Calculated properties

formula  space group  case  functional  result  observed
Ca3SeO6  R-3  -  GGA-PBEsol  elastic Debye temperature 543.1 K  -
Pd7Ag  Fm-3m, No. 225  -  LDA+SOC  Poisson's ratio (Hill average) 0.371; longitudinal speed of sound in a polycrystal 4.895 km/s; transverse speed of sound in a polycrystal 2.216 km/s; elastic Debye temperature 306.1 K  -
Ba6GaBiSb  P-6, No. 174  -  WC  density of states within about 0.2 eV of the Fermi level 1.082 states/eV per atom  -
SiSn  P3m1  -  GGA-PBEsol  volume 26.9 Å³/atom  -
Mg3ZnSeS2Te  C2, No. 5  -  r²SCAN  hole mass (harmonic mean over directions) 0.643 m_e; energy relative to the Pmm2 order with 57% unlike pairs -2.661 meV/atom  -
Al8AsP3Sb4  C2, No. 5  -  GGA-PBEsol  calculated smallest direct gap 1.089 eV  -
Sr4Ni3Sb  Pmm2, No. 25  -  HSE  volume 28.3 Å³/atom  -
germanium  P4_32_12, No. 96  +1% biaxial strain in the (001) plane, other dimensions held  r²SCAN  hole mass (harmonic mean over directions) 0.293 m_e  unstrained Ge (diamond, Fd-3m): hole mass 0.3 m_e (300 K)